CrB-type NbB [Cmcm] by r2SCAN+SOC => energy of formation -0.85 eV per atom
Mn$_{2}$FeIn [P4/mmm] by MACE-MPA-0 (machine-learned potential) (remark: doubtful: it relaxed to a cell whose proportions differ from the given one's by over 8%) => energy of formation 0.20 eV per atom
NiCo$_{2}$Al$_{3}$ [P4/mmm] by hybrid DFT (HSE06) => energy of formation -0.52 eV per atom
HfSiO$_{4}$ [P4/nbm] by DFT (PBEsol) (remark: doubtful: two programs disagree under PBEsol) => energy of formation -3.13 eV per atom [lab value: HfSiO4 (hafnon (zircon structure), I41/amd): formation enthalpy -2050.6 kJ/mol (298 K, drop solution calorimetry)]
Rb3Cr3Se5S [Cm] by DFT (r2SCAN) => energy of formation -1.11 eV per atom
Cs$_{2}$SiP$_{2}$ [Ibam] by PET-OMAD-S+D3(BJ) (machine-learned potential) => energy of formation -0.57 eV per atom
Ta$_{2}$VFeCo$_{2}$ [C2/m] by DFT (r2SCAN) => energy of formation -0.11 eV per atom
Mg$_{4}$HfAg [P4/mmm] by PET-MAD-S 1.6 (machine-learned potential) => energy of formation -0.02 eV per atom
InAl$_{2}$P$_{2}$As [I-4m2] by PET-OMAD-S (machine-learned potential) => energy of formation -0.39 eV per atom
ZrRhCuSi$_{2}$ [I-4m2] by PET-OMat-S (machine-learned potential) => energy of formation -0.75 eV per atom
LaPt$_{4}$Zn [P-6m2] by DFT (r2SCAN) => energy of formation -0.86 eV per atom
MgLu$_{2}$Zn [P4/mmm] by hybrid DFT (HSE06) => energy of formation -0.22 eV per atom
ZnHg$_{3}$S$_{3}$Se [R3m] by GAM => energy of formation -0.12 eV per atom
Mg$_{3}$TaN$_{3}$ [Cmcm] by DFT (r2SCAN) => energy of formation -0.97 eV per atom
Cd$_{4}$HgSe$_{2}$Te$_{3}$ [Imm2] by r2SCAN+rVV10 => energy of formation -0.51 eV per atom
KLiZnTe$_{2}$ [P3m1] by hybrid DFT (HSE06) => energy of formation -0.97 eV per atom